Calculated properties

In5Sb3Te3 in Pmm2
functional: PET-OMat-S (machine-learned potential)
Hill shear modulus: 10.83 GPa
Hill-averaged Young's modulus: 27.87 GPa
Poisson's ratio (Hill): 0.286
polycrystalline longitudinal sound velocity: 2.628 km s⁻¹
polycrystalline shear wave velocity: 1.438 km s⁻¹
Debye temperature derived from elastic moduli: 141.9 K

AsB₃In₂P₄ in R3m
functional: PET-MAD-S 1.6 (machine-learned potential)
Hill shear modulus: 46.74 GPa
Hill-averaged Young's modulus: 120.3 GPa
C11: 149.3 GPa
C12: 35.23 GPa
C13: 70.09 GPa
C33: 238.5 GPa

C₂GaNiV₄ in P6̄m2
functional: MACE-MPA-0 (machine-learned potential)
Hill shear modulus: 47.22 GPa
Hill-averaged Young's modulus: 129.7 GPa
C11: 275.1 GPa
C12: 120.4 GPa
C13: 133.8 GPa
C33: 216.9 GPa

Cl₆FeIn in P1̄
functional: DFT (PBEsol)
Hill shear modulus: 21.45 GPa
Hill-averaged Young's modulus: 51.73 GPa
highest zone-center phonon frequency of the computed cell: 302.2 cm-1
Poisson's ratio (Hill): 0.206
polycrystalline longitudinal sound velocity: 4.041 km s⁻¹
polycrystalline shear wave velocity: 2.459 km s⁻¹

Cs₂S₄SnTh in P2/m
functional: DFT (PBEsol)
Hill shear modulus: 21.21 GPa
Hill-averaged Young's modulus: 54.08 GPa
Poisson's ratio (Hill): 0.275
polycrystalline longitudinal sound velocity: 3.669 km s⁻¹
polycrystalline shear wave velocity: 2.045 km s⁻¹

GaInV₄ in C2/m
functional: PET-OMat-S (machine-learned potential)
Hill shear modulus: 75.24 GPa
Hill-averaged Young's modulus: 190.9 GPa
Poisson's ratio (Hill): 0.269
polycrystalline longitudinal sound velocity: 5.792 km s⁻¹
polycrystalline shear wave velocity: 3.258 km s⁻¹
Debye temperature derived from elastic moduli: 436.1 K

AgIn₅La in P4/mmm
functional: PET-OMAD-S (machine-learned potential)
Hill shear modulus: 18.36 GPa
Hill-averaged Young's modulus: 49.59 GPa
C11: 82.82 GPa
C12: 31.74 GPa
C13: 47.92 GPa
C33: 79.64 GPa

InO₆Y₃ in R3
functional: HSEsol
Hill shear modulus: 67.00 GPa
Hill-averaged Young's modulus: 176.7 GPa
highest zone-center phonon frequency of the computed cell: 607.9 cm-1
E_mix (ref. In₂O₃ and Y₂O₃, both R3̄c): 14.96 meV atom⁻¹
Poisson's ratio (Hill): 0.319
polycrystalline longitudinal sound velocity: 6.595 km s⁻¹

NaSrBi in F-43m
functional: DFT (PBEsol)
Hill shear modulus: 12.44 GPa
Hill-averaged Young's modulus: 31.73 GPa
C11: 42.10 GPa
C12: 14.26 GPa
C44: 11.54 GPa

CdNbIr2 in P4/mmm
functional: SevenNet-0 (machine-learned potential)
Hill shear modulus: 33.26 GPa
Hill-averaged Young's modulus: 94.24 GPa
C11: 226.2 GPa
C12: 142.5 GPa
C13: 183.9 GPa
C33: 259.4 GPa

AuCuIn₄ in P4/mmm
functional: PET-OMat-S (machine-learned potential)
Hill shear modulus: 22.54 GPa
Hill-averaged Young's modulus: 59.27 GPa
C11: 82.26 GPa
C12: 35.05 GPa
C13: 40.64 GPa
C33: 83.27 GPa

ZnIn2SnSb4 in I-42m
functional: PET-OMat-S (machine-learned potential)
Hill shear modulus: 17.52 GPa
Hill-averaged Young's modulus: 45.40 GPa
C11: 50.23 GPa
C12: 30.14 GPa
C13: 29.99 GPa
C33: 52.33 GPa

CdPb₃SeTe₃ in R3m
functional: SevenNet-l3i5 (machine-learned potential)
Hill shear modulus: 16.11 GPa
Hill-averaged Young's modulus: 42.77 GPa
C11: 61.29 GPa
C12: 31.67 GPa
C13: 31.75 GPa
C33: 58.00 GPa

CsRb2BiF6 in R3
functional: SevenNet-0 (machine-learned potential)
Hill shear modulus: 9.98 GPa
Hill-averaged Young's modulus: 26.33 GPa
C11: 42.45 GPa
C12: 22.41 GPa
C13: 17.16 GPa
C33: 27.83 GPa

AuIRb₂ in R3̄m
functional: DFT (PBEsol)
Hill shear modulus: 5.07 GPa
Hill-averaged Young's modulus: 13.16 GPa
C11: 17.46 GPa
C12: 6.07 GPa
C13: 9.18 GPa

AsCu₂S₄Zn in I4̄2m
functional: PET-OMAD-S (machine-learned potential)
Hill shear modulus: 18.13 GPa
Hill-averaged Young's modulus: 50.48 GPa
C11: 99.23 GPa
C12: 67.47 GPa
C13: 67.42 GPa
C33: 97.55 GPa